First-principles data

When a (100) film of K2MgGeSe4 (about 12 Å thick (on the ordered crystal's own axes)) is calculated with HLE17, the conduction band minimum below the vacuum level is 4.74 eV.
When Va<sub>Ga</sub><sup>0</sup> (next to 3 As, 1 Ga, 1 In and 1 Sb) in InGa<sub>3</sub>AsSb<sub>3</sub> (Cm) (32-atom cell) is calculated with HSE06, the N(E) within ~0.4 eV of E<sub>F</sub> is 0.328 states/eV per atom.
When a (0 1 0)-oriented ordered In<sub>0.8</sub>Ga<sub>0.2</sub>Te surface (Immm) (12.3 Å film) is calculated with r2SCAN, the nearest-neighbor distance averaged over all atoms is 2.999 Å, the slab thickness d between the centres of the outermost atoms is 9.999 Å and the min. internuclear distance is 2.843 Å.
When a (11-20)-oriented intermetallic NiAgAl<sub>3</sub> surface (R3m) (5.7 Å film) is calculated with HSE12s, the electron work function is 4.27 eV.
We ran r2SCAN on a (100) film of Sc4FeCo3 (about 9 Å thick ({110} on the underlying cubic axes), with Ni for the outermost Co) and found that its N(E) within ~0.2 eV of E<sub>F</sub> is 0.683 states/eV per atom, its spin polarization near the Fermi level is -32.63 % and its max. atomic spin moment m<sub>s</sub> is 2.428 Bohr magnetons.
When the (101) surface of ZrGeO4 (I41/a) (13.3 Å film) is calculated with TASK, the valence band maximum below the vacuum level is 6.20 eV.
We ran LDA on the (0 0 1) facet of cobalt selenide (Co<sub>5</sub>Se<sub>8</sub>) (F-43m) (14.5 Å film) (remark: doubtful: it includes the strain energy of another functional's geometry) and found that its surface energy per unit area is 0.54 J m-2.
When Ta<sub>Hf</sub> (6-fold site) in hafnium vanadium tin antimonide (Hf<sub>10</sub>VSnSb<sub>4</sub>) (C2) (1 in 20) is calculated with SCAN+rVV10, the N(E) within ~0.4 eV of E<sub>F</sub> is 0.748 states/eV per atom.
When Va<sub>H</sub><sup>0</sup> (site 2 of 2) in HfSeH<sub>2</sub> (R3m) (32-atom cell, from the pure elements) is calculated with BLYP (remark: doubtful: it includes the strain energy of another functional's geometry), the ΔE<sub>f</sub> is 0.22 eV.
We ran BEEF-vdW on the (1 0 0) facet of cobalt palladium silicide (CoPdSi) (P4/nmm) (14.0 Å film) and found that its electron work function is 4.87 eV.
We ran N12 on lutetium scandium aluminum nitride (Lu<sub>3</sub>Sc<sub>3</sub>Al<sub>2</sub>N) (Fmm2) and found that its N(E) within ~0.4 eV of E<sub>F</sub> is 0.813 states/eV per atom and its energy relative to the composition-weighted average of Sc<sub>6</sub>Al<sub>2</sub>N and Lu<sub>6</sub>Al<sub>2</sub>N in their Fm-3m forms is 12.54 meV per atom.
When intermetallic BaSr<sub>2</sub>Bi<sub>2</sub> (P-3m1) is calculated with RPA@r2SCAN (remark: doubtful: it includes the strain energy of another functional's geometry), the formation energy from the elements is -1.09 eV per atom.
When a (10-10)-oriented intermetallic Rh<sub>3</sub>Sn surface (P6<sub>3</sub>/mmc) (14.5 Å film) is calculated with PBEsol, the electron work function is 4.71 eV.
When CaZrCu2 (P4/mmm) is calculated with r2SCAN, the a-axis length is 3.378 Å and the lattice parameter c is 6.877 Å.
We ran PBEsol on Rb<sub>Ba</sub> in intermetallic BaIn<sub>4</sub>Ga<sub>3</sub> (P4/mmm) (1 in 4) and found that its substitution energy E<sub>sub</sub> is 1.35 eV.
We ran OFR2 on a (1 0 0)-oriented intermetallic IrCo<sub>4</sub>Al<sub>5</sub> surface (Cmmm) (8.1 Å film) (remark: doubtful: it includes the strain energy of another functional's geometry) and found that its surface energy per unit area is 2.28 J m-2.